Compound; Space group; Case; Method; Result
beta-Ga2O3; C2/m; As on Ga's site, octahedral Ga site, neutral; DFT-PBEsol; "As-O bond length (2 nearest O atoms) 1.98 angstrom; stretching force constant between arsenic and each of its 2 nearest oxygen atoms 4.1 eV/Å²; As–O distance (3rd nearest O atom) 2.04 angstrom; k_stretch(As–O) for the 3rd nearest O 2.1 eV/Å²; As–O distance (4th nearest O atom) 2.16 angstrom; spring constant along the line from arsenic to the 4th closest oxygen atom 0.8 eV/Å²"
monoclinic HfO2; P21/c; As on Hf's site, charge -1; DFT-HSE06; "As-O bond length (2 nearest O atoms) 1.83 angstrom; stretching force constant between arsenic and each of its 2 nearest oxygen atoms 11.0 eV/Å²; As–O distance (3rd nearest O atom) 1.87 angstrom; k_stretch(As–O) for the 3rd nearest O 9.5 eV/Å²; As–O distance (4th nearest O atom) 2.55 angstrom; spring constant along the line from arsenic to the 4th closest oxygen atom -1.0 eV/Å²"
IGZO; R3m; arsenic on the zinc site, ordered model, charge +3; DFT-r2SCAN; "As-O bond length (3 nearest O atoms) 1.72 angstrom; stretching force constant between arsenic and each of its 3 nearest oxygen atoms 23.9 eV/Å²; As–O distance (4th nearest O atom) 1.73 angstrom; spring constant along the line from arsenic to the 4th closest oxygen atom 21.0 eV/Å²; As–O distance (5th nearest O atom) 2.60 angstrom; spring constant along the line from arsenic to the 5th closest oxygen atom -2.5 eV/Å²"